NaCsPH in P3m1, Ge-on-P substitution, 16.7% Ge substitution | DFT-PBEsol | net spin moment of the cell 1 μB | largest spin moment on one atom 0.060 μB
Ti$_2$OF$_5$ in Imm2, Sc-on-Ti substitution, 1/8 substitution | HISS | net spin moment of the cell 3 μB
ordered In$_{0.75}$Al$_{0.25}$P$_{0.75}$As$_{0.25}$ in R3m, neutral P vacancy (site 5 of 6), 48 atoms/cell | r2SCAN+rVV10 (remark: doubtful: the moment doesn't fit the electron count, so bands are partly filled on this k-mesh) | net spin moment of the cell 0.875 μB | largest spin moment on one atom 0.150 μB
Pd$_3$V in Pm-3m, Co-on-Pd substitution, 1/24 substitution | r2SCAN+rVV10 | net spin moment of the cell 14.39 μB
BaH$_2$TeO$_2$F$_4$ in Pmn2$_1$, Bi-on-Te substitution, 1/4 substitution | DFT-PBEsol | net spin moment of the cell 1 μB | largest spin moment on one atom 0.143 μB
NaICl$_2$ in R-3m, neutral I-on-Na antisite, 28 atoms/cell | DFT (r2SCAN) | net spin moment of the cell 1.999 μB | largest spin moment on one atom 0.808 μB
L10 manganese aluminum, Cd-on-Al substitution, 1/16 substitution | TASK (remark: doubtful) | net spin moment of the cell 54.84 μB
scandium oxyfluoride (ScOF) in P4$_1$2$_1$2, Cl-on-O substitution, 25% Cl substitution | rev-vdW-DF2 | net spin moment of the cell 1 μB | largest spin moment on one atom 0.277 μB